Calculated properties

r²SCAN+rVV10 run on MgSiO3 post-perovskite (Cmcm), Mg-site Rh (Rh(Mg)), 1 out of 12 finished: net spin magnetisation per cell = 1 μB, largest single-site spin moment (m_max) = 0.704 μB
r2SCAN meta-GGA run on AlVO4 (Pnc2), O-site N (N(O)) (next to 2 Al and 1 V), 1 out of 16 finished: net spin magnetisation per cell = 1 μB, largest single-site spin moment (m_max) = 0.678 μB
optPBE-vdW run on Nb2CoNi3 (P63/mmc), Fe substituting for Co, 1 in 6 (remark: doubtful) finished: net spin magnetisation per cell = 5.864 μB
TASK run on K2CoSnO4 (I-4), neutral K vacancy (site 2 of 2), 32-atom cell finished: net spin magnetisation per cell = 13 μB, largest single-site spin moment (m_max) = 2.785 μB
r2SCAN meta-GGA run on HfV2O7 (Pa-3), O-site H (H(O)) (next to 2 V), 1 out of 28 finished: net spin magnetisation per cell = 1 μB, largest single-site spin moment (m_max) = 0.391 μB
PBEsol+D3 run on AuOCl (R-3), O-site P (P(O)), 1 out of 12 finished: net spin magnetisation per cell = 1 μB, largest single-site spin moment (m_max) = 0.376 μB
r2SCAN meta-GGA run on NaPb2O6I (P2_1/c), O-site F (F(O)) (site 3 of 3), 1 out of 24 finished: net spin magnetisation per cell = 1 μB, largest single-site spin moment (m_max) = 0.187 μB
DFT (PBEsol) run on MgAl2O4 (Cmcm), Ru substituting for Al, 1 in 12 finished: net spin magnetisation per cell = 1 μB, largest single-site spin moment (m_max) = 0.630 μB